Calculated properties

r²SCAN+rVV10 gives RuAl(110) on LaPO4(001) (monazite structure) an interfacial distance of 1.93 angstrom.

r²SCAN+rVV10 with HSE06 band edges gives a ZrSe$_2$/MoSe$_2$ van der Waals heterostructure (remark: this method failed a lab check: barrier for holes) a valence band offset E$_v$(MoSe$_2$) − E$_v$(ZrSe$_2$) of 0.334 eV.

dielectric-dependent PBE0 predicts that amorphous Al0.6La0.4O0.91N0.39 on GaN (remark: a learned potential made the glass) has a calculated dielectric film band gap (E$_g$) of 4.377 eV.

r²SCAN with HSE06 band edges gives a NbB$_2$/O-terminated diamond(111) Schottky junction (remark: this method failed its lab check) an n-type Schottky barrier of 3.68 eV and a p-type Schottky barrier of 1.62 eV.

r²SCAN with HSE06 band edges gives crystalline Pt on amorphous Al2O3 with 4.5 O/nm² between them (remark: a learned potential made the glass; doubtful) a p-type Schottky barrier of 1.995 eV.

r²SCAN+rVV10 with HSE06 band edges predicts that tetragonal YSi$_2$(101) on top of cubic ZrO$_2$(111) (remark: this method failed a lab check: a barrier's change between two metals on one substrate) has an n-type Schottky barrier of 0.68 eV and a p-type Schottky barrier of 4.31 eV.

r2SCAN predicts that the Ru$_3$Be/HfO$_2$ interface (remark: a learned potential made the glass; this method failed a lab check: effective work function on HfO₂) has an effective metal work function of 4.237 eV.

r²SCAN+rVV10 with HSE06 band edges gives R-3 BaSnF6(01-12) on R-3m Ba2NF(10-11) a valence band offset E$_v$(BaSnF$_6$) − E$_v$(Ba$_2$NF) of -6.98 eV and a conduction band offset E$_c$(BaSnF$_6$) − E$_c$(Ba$_2$NF) of -1.06 eV.

r2SCAN predicts that V3Ta on amorphous ZrO2 (remark: a learned potential made the glass; this method failed a lab check: effective work function on HfO₂) has an effective metal work function of 3.943 eV.

r²SCAN+rVV10 with HSE06 band edges gives a K$_2$HgO$_2$(001)/MgAs$_4$(101) junction a valence band offset E$_v$(K$_2$HgO$_2$) − E$_v$(MgAs$_4$) of -0.52 eV and a conduction band offset E$_c$(K$_2$HgO$_2$) − E$_c$(MgAs$_4$) of 1.36 eV.

r²SCAN with HSE06 band edges predicts that the SrTi/Al$_2$O$_3$ interface (remark: a learned potential made the glass; doubtful) has a p-type Schottky barrier of 5.171 eV.

r²SCAN+rVV10 predicts that MgGeAs$_2$(001) on Ba$_2$PdF$_6$(100) has an ideal work of separation of 1.21 J m⁻², a shortest film–substrate distance of 1.91 angstrom and an interface dipole barrier of 1.01 eV.

HSE06 + spin-orbit coupling gives Al$_x$Ga$_{1-x}$N (x = 0.375)/In$_{0.0625}$Al$_{0.6875}$Ga$_{0.25}$N on AlN(0001) (remark: this method failed a lab check: barrier for holes) a valence band offset E$_v$(Al$_{0.375}$Ga$_{0.625}$N) − E$_v$(In$_{0.0625}$Al$_{0.6875}$Ga$_{0.25}$N) of 0.012 eV.

r²SCAN with hybrid band edges predicts that Sc$_{0.5}$Tb$_{0.5}$O$_{1.09}$N$_{0.27}$ on InP (remark: a learned potential made the glass; this method failed its lab check; 4f levels left out) has a ΔE$_c$ (Sc$_{0.5}$Tb$_{0.5}$O$_{1.09}$N$_{0.27}$ minus InP) of 1.985 eV and a ΔE$_v$ (barrier for holes from InP into Sc$_{0.5}$Tb$_{0.5}$O$_{1.09}$N$_{0.27}$) of 0.758 eV.

r2SCAN predicts that a Mg$_5$Ga$_2$/Si(110) Schottky junction has an areal energy density of the interface of 0.68 J m⁻².

r²SCAN+rVV10 with HSE06 band edges predicts that a Si$_3$Ge(112) [diamond structure (110)]/CuBr(110) junction (remark: this method missed its lab check) has a valence band offset E$_v$(Si$_3$Ge) − E$_v$(CuBr) of 0.63 eV and a conduction band offset E$_c$(Si$_3$Ge) − E$_c$(CuBr) of -0.73 eV.

r2SCAN gives MoIr on InAlAs2(110) an areal energy density of the interface of 1.16 J m⁻².

r²SCAN+rVV10 predicts that Ta$_3$B$_2$(100) on Sb$_2$Se$_3$(100) (remark: this method failed a lab check: work of separation) has an ideal work of separation of 2.72 J m⁻².

r²SCAN+rVV10 gives GaP(110) on Lu$_2$WO$_6$(001) an ideal work of separation of 1.43 J m⁻², a shortest film–substrate distance of 1.87 angstrom and an interface dipole barrier of 0.96 eV.

dielectric-dependent PBE0 gives La$_{0.6}$Ba$_{0.4}$O$_{1.3}$ on Ge (remark: a learned potential made the glass; this method failed its lab check) a calculated dielectric film band gap (E$_g$) of 4.510 eV.

r²SCAN+rVV10 predicts that the N-terminated TaN(11$\bar{2}$1) (ε-TaN type)–NiAl(110) interface has an ideal work of separation of 2.72 J m⁻², a min(W$_{sep}$, 2γ_metal) of 2.72 J m⁻², an equilibrium contact angle of 69 ° and an interfacial distance of 1.44 angstrom.

HSE06 gives interstitial F at the Al(001)/Ge(001) interface (incorporated dose: 1.55x10^14 at/cm2) (remark: another sort of site lies lower; a lone dopant may differ; an idealized interface; the same calculation in r2SCAN failed its lab check) a partition energy ΔE$_{part}$ (in Al relative to in Ge) of -0.95 eV and a change in the conduction-band Schottky barrier with dopant segregation (doped − undoped) of 0.02 eV.

r²SCAN with HSE06's opening gives a-SiO$_2$/largely crystalline HfO$_2$ with a mixed PO_x–YbO_x layer (50% P, 50% Yb, dose 3.6×10¹⁴ cations/cm²) (remark: a learned potential made the glass; this method failed its lab check; 4f levels left out) a calculated band gap of the slab of 4.908 eV.

r²SCAN+rVV10 predicts that CoSi$_2$(111) on ZnTiO$_3$(0001) has a shortest film–substrate distance of 1.78 angstrom and an interface dipole barrier of 1.56 eV.

r²SCAN+rVV10 gives FeAl$_3$Si$_2$(001) on SrCuAs(10$\bar{1}$0) (remark: this method failed a lab check: work of separation) an ideal work of separation of 1.89 J m⁻².

r²SCAN+rVV10 with HSE06 band edges predicts that PtCoO$_2$(0001) on top of V$_2$O$_5$(001) (remark: this method failed a lab check: a barrier's change between two metals on one substrate) has an n-type Schottky barrier of 0.34 eV and a p-type Schottky barrier of 2.49 eV.

r²SCAN+rVV10 with HSE06 band edges predicts that LaNi$_2$(110) on top of trigonal GeO$_2$(10$\bar{1}$1) (remark: this method failed a lab check: a barrier's change between two metals on one substrate) has an n-type Schottky barrier of 0.27 eV and a p-type Schottky barrier of 5.16 eV.

r²SCAN+rVV10 predicts that P-3m1 PtSe2(0001) on P41212 SiO2(101) (remark: this method failed a lab check: work of separation) has an ideal work of separation of 0.77 J m⁻².

r²SCAN+rVV10 predicts that an antimonene/ZnPS$_3$ van der Waals heterostructure has an interlayer adhesion energy of 11.77 meV Å⁻², an interlayer distance of 3.727 angstrom and an interfacial dipole step ΔV of 0.094 eV.

r2SCAN predicts that Si(110)/CoSi$_2$(110) heterointerface with S atoms occupying Si sites (incorporated dose: 1.59x10^14 at/cm2) (remark: the contact is strongly strained; an idealized interface; this method failed its lab check) has a ΔE (interstitial in Si bulk minus main interface site) of 1.39 eV, a relative energy when substituting for Si in the bulk-like region of Si (main interface site = 0) of 1.45 eV, an energy on the substitutional site in the fifth atomic layer of Si relative to the main interface site of 1.40 eV, an energy for Si-site substitution in the third atomic layer of Si with respect to the main interfacial site of 0.99 eV, a substitutional impurity energy in the first atomic plane of silicon, referenced to the principal interfacial site of 0.00 eV and an interfacial interstitial energy relative to the main interface site of 0.18 eV.

r²SCAN with HSE06 band edges gives the AlIr/HfO$_2$ interface (remark: a learned potential made the glass; doubtful) a p-type Schottky barrier of 3.941 eV.

r²SCAN+rVV10 predicts that SiO$_2$ on Ge(001), slab 2 of 3 (remark: not checked against measurements) has a film's out-of-plane static permittivity of 3.78.